Calculated properties

At the r2SCAN+rVV10 level, Y4CoGa3W4O24 (space group P1) shows a net magnetization of 0.00 μB/atom. At the HSE06 level, Ti5Ni4CuGaGe4 (space group R3m) shows a net magnetization of 0.00 μB/atom. At the r2SCAN level, titanium tungsten silicide (TiWSi4) (space group F222) shows a net magnetization of 0.00 μB/atom. At the r2SCAN level, MgCo2O4 (space group Imma) shows a net magnetization of 0.00 μB/atom. At the r2SCAN+U level, CrPO4 (space group Cmmm) shows a net magnetization of 0.00 μB/atom. According to r2SCAN+U+rVV10, WSCl2 (space group C2/m) has a net magnetization of 0.00 μB/atom. According to r2SCAN+D4, titanium selenide (TiSe7) (space group P21/m) has a net magnetization of 0.00 μB/atom. At the r2SCAN level, CuGa6AsS5 (space group P31m) shows a net magnetization of 0.00 μB/atom. According to r2SCAN+U, LiZnCr(PO4)2 (space group P3) (remark: the magnetic order is undecided) has a net magnetization of 0.23 μB/atom. According to HSE06, Ge2B2O7 (space group C2/m) has a net magnetization of 0.00 μB/atom. At the PBEsol level, lead indium oxide (PbIn8O8) (space group Fm-3m) shows a net magnetization of 0.00 μB/atom. At the r2SCAN level, CaGe3Si4 (space group P-3m1) shows a net magnetization of 0.00 μB/atom.